DFT results

## Mg4TeSe2S (Pmn21)
r2SCAN results
bulk modulus: 48 GPa

## AlTa<sub>3</sub>O<sub>9</sub> (Pmc2<sub>1</sub>, no. 26)
TASK results
calculated energy band gap: 4.0 eV